1. La4AsPCl4 (C2/m): r2SCAN+D3(BJ) mean density of states in a window of roughly ±0.2 eV centred on E$_{F}$ 0.343 states/eV per atom
2. MgTaRh$_{2}$ (P4/mmm, tetragonal), at the lattice parameters of MgWRh$_{2}$: optB86b-vdW mean density of states in a window of roughly ±0.2 eV centred on E$_{F}$ 0.744 states/eV per atom, mean carrier speed at the Fermi energy 5.315 10⁵ m/s
3. Y$_{2}$AgGe (Amm2, orthorhombic), at the lattice parameters of Y$_{2}$AgSi: SCAN mean density of states in a window of roughly ±0.2 eV centred on E$_{F}$ 0.571 states/eV per atom, mean carrier speed at the Fermi energy 3.001 10⁵ m/s
4. CrPtS$_{2}$ (R-3m, rhombohedral): DFT (PBEsol) mean density of states in a window of roughly ±0.2 eV centred on E$_{F}$ 0.735 states/eV per atom, mean carrier speed at the Fermi energy 3.071 10⁵ m/s, spin polarization near the Fermi level 37.00 %, Voigt–Reuss–Hill shear modulus 73.19 GPa, E$_{Hill}$ 188.6 GPa, elastic modulus C$_{11}$ 183.9 GPa
5. ZrSi (Fm-3m): WC mean density of states in a window of roughly ±0.2 eV centred on E$_{F}$ 0.255 states/eV per atom, mean carrier speed at the Fermi energy 4.372 10⁵ m/s
6. Zr$_{3}$PdAl$_{3}$Si$_{2}$ (P-62m, hexagonal): hybrid DFT (HSE06) mean density of states in a window of roughly ±0.2 eV centred on E$_{F}$ 0.509 states/eV per atom, Voigt–Reuss–Hill shear modulus 60.64 GPa, E$_{Hill}$ 159.3 GPa, elastic modulus C$_{11}$ 194.6 GPa, elastic modulus C$_{12}$ 111.5 GPa, elastic modulus C$_{13}$ 114.1 GPa
7. fluorite-type cobalt disilicide, +1% isotropic strain within the (110) plane: DFT-LDA mean density of states in a window of roughly ±0.2 eV centred on E$_{F}$ 0.342 states/eV per atom, mean carrier speed at the Fermi energy 7.477 10⁵ m/s, E$_{strain}$ 2.520 meV per atom, average in-plane normal stress (+ tensile, − compressive) 3.148 GPa
8. ZrCr$_{5}$Ga$_{2}$ (P-4m2, tetragonal): DFT (r2SCAN) mean density of states in a window of roughly ±0.2 eV centred on E$_{F}$ 0.793 states/eV per atom
9. Ca$_{2}$MgSi$_{3}$ (R-3m, rhombohedral): hybrid DFT (HSE06) mean density of states in a window of roughly ±0.2 eV centred on E$_{F}$ 0.156 states/eV per atom, Voigt–Reuss–Hill shear modulus 46.20 GPa, E$_{Hill}$ 110.0 GPa, elastic modulus C$_{11}$ 117.3 GPa, elastic modulus C$_{12}$ 17.21 GPa, elastic modulus C$_{13}$ 23.01 GPa
10. Au$_{3}$Si (Cmmm, orthorhombic): WC mean density of states in a window of roughly ±0.2 eV centred on E$_{F}$ 0.449 states/eV per atom, mean carrier speed at the Fermi energy 7.091 10⁵ m/s
11. indium monosulfide (F-43m, cubic): r2SCAN+D3(BJ) mean density of states in a window of roughly ±0.2 eV centred on E$_{F}$ 0.587 states/eV per atom, mean carrier speed at the Fermi energy 4.610 10⁵ m/s, total-energy difference E − E_R-3m 397.0 meV per atom
12. CaGeO$_{2}$S (P4mm, tetragonal): DFT-LDA mean density of states in a window of roughly ±0.2 eV centred on E$_{F}$ 0.157 states/eV per atom
13. Ti$_{3}$NbAl$_{2}$N$_{2}$ (P3m1, trigonal): DFT (PBEsol) mean density of states in a window of roughly ±0.2 eV centred on E$_{F}$ 0.470 states/eV per atom, Voigt–Reuss–Hill shear modulus 120.8 GPa, E$_{Hill}$ 293.9 GPa, elastic modulus C$_{11}$ 321.1 GPa, elastic modulus C$_{12}$ 92.39 GPa, elastic modulus C$_{13}$ 103.7 GPa
14. ZrAl$_{2}$Si (I-4m2, tetragonal): DFT (PBEsol) mean density of states in a window of roughly ±0.2 eV centred on E$_{F}$ 0.229 states/eV per atom, mean carrier speed at the Fermi energy 4.060 10⁵ m/s, intraband plasma frequency ω$_{p}$ (isotropic average) 2.821 eV, Drude ħω_p (ab-plane component) 3.084 eV, intraband plasma frequency ω$_{p}$ (E ∥ c) 2.203 eV, ⟨ρλ⟩ (orientational average) 31.37 10⁻¹⁶ Ω m²
15. HfTiN2 (Pmmn): LDA (VWN) mean density of states in a window of roughly ±0.2 eV centred on E$_{F}$ 0.365 states/eV per atom
16. Mg$_{2}$PdH$_{4}$ (I4/mmm, tetragonal): TASK mean density of states in a window of roughly ±0.2 eV centred on E$_{F}$ 0.093 states/eV per atom
17. WPtAl2 (P4/mmm): DFT (PBEsol) mean density of states in a window of roughly ±0.2 eV centred on E$_{F}$ 0.475 states/eV per atom, mean carrier speed at the Fermi energy 6.351 10⁵ m/s, Voigt–Reuss–Hill shear modulus 86.54 GPa, E$_{Hill}$ 227.4 GPa, elastic modulus C$_{11}$ 338.8 GPa, elastic modulus C$_{12}$ 86.50 GPa
18. Ba$_{2}$Al$_{3}$Ag (R-3m, rhombohedral): N12 mean density of states in a window of roughly ±0.2 eV centred on E$_{F}$ 0.550 states/eV per atom
19. In$_{2}$CoNiSb$_{2}$ (R3m, rhombohedral), under biaxial strain of +1% in the (10-10) plane, other dimensions fixed: DFT (PBEsol) mean density of states in a window of roughly ±0.2 eV centred on E$_{F}$ 0.381 states/eV per atom, E$_{strain}$ 2.733 meV per atom, average in-plane normal stress (+ tensile, − compressive) 2.156 GPa
20. Mo$_{2}$Co$_{3}$Cu (P-6m2, hexagonal): DFT (PBEsol) (remark: doubtful: two programs disagree under PBEsol) mean density of states in a window of roughly ±0.2 eV centred on E$_{F}$ 0.939 states/eV per atom
21. Ga2AlP2As (P-3m1): DFT (r2SCAN) mean density of states in a window of roughly ±0.2 eV centred on E$_{F}$ 0.390 states/eV per atom, Voigt–Reuss–Hill shear modulus 45.84 GPa, E$_{Hill}$ 118.5 GPa, elastic modulus C$_{11}$ 160.3 GPa, elastic modulus C$_{12}$ 64.19 GPa, elastic modulus C$_{13}$ 62.18 GPa
22. CuAuAgIn (I-4m2, tetragonal): DFT (r2SCAN) mean density of states in a window of roughly ±0.2 eV centred on E$_{F}$ 0.295 states/eV per atom, mean carrier speed at the Fermi energy 11.95 10⁵ m/s
23. WPt2 (Immm): hybrid DFT (HSE06) mean density of states in a window of roughly ±0.2 eV centred on E$_{F}$ 0.431 states/eV per atom, mean carrier speed at the Fermi energy 6.836 10⁵ m/s
24. YHf2B6 (P6/mmm): DFT-LDA mean density of states in a window of roughly ±0.2 eV centred on E$_{F}$ 0.167 states/eV per atom
25. Al$_{2}$B$_{3}$As$_{3}$Sb$_{2}$ (Imm2, orthorhombic), P = 4 GPa: DFT (PBEsol) mean density of states in a window of roughly ±0.2 eV centred on E$_{F}$ 0.225 states/eV per atom
26. Y$_{2}$SnSe (R-3m, rhombohedral): hybrid DFT (HSE06) mean density of states in a window of roughly ±0.2 eV centred on E$_{F}$ 0.301 states/eV per atom, mean carrier speed at the Fermi energy 5.398 10⁵ m/s
27. TiAl3-type Pd$_{3}$In: WC mean density of states in a window of roughly ±0.2 eV centred on E$_{F}$ 0.436 states/eV per atom, mean carrier speed at the Fermi energy 6.059 10⁵ m/s
28. Hf$_{3}$Se$_{2}$ (I4/mmm, tetragonal), +1% uniaxial strain parallel to [110]: DFT-LDA mean density of states in a window of roughly ±0.2 eV centred on E$_{F}$ 0.353 states/eV per atom, E$_{strain}$ 1.635 meV per atom, uniaxial normal stress (compression negative) 2.576 GPa
29. C54 TiGe2 (Fddd), +0.5% biaxial strain in the (001) plane: r2SCAN+SOC mean density of states in a window of roughly ±0.2 eV centred on E$_{F}$ 0.332 states/eV per atom, E$_{strain}$ 0.534 meV per atom, average in-plane normal stress (+ tensile, − compressive) 1.136 GPa
30. Nb$_{4}$C$_{3}$N (Cmmm, orthorhombic), at the lattice parameters of Hf$_{4}$C$_{3}$N: TM mean density of states in a window of roughly ±0.2 eV centred on E$_{F}$ 0.301 states/eV per atom
31. CdZnGe$_{2}$Bi$_{4}$ (I-4, tetragonal): rMS-RPBEl mean density of states in a window of roughly ±0.2 eV centred on E$_{F}$ 0.129 states/eV per atom
32. Hf$_{4}$Al$_{2}$CB (P-3m1, trigonal): DFT-LDA mean density of states in a window of roughly ±0.2 eV centred on E$_{F}$ 0.484 states/eV per atom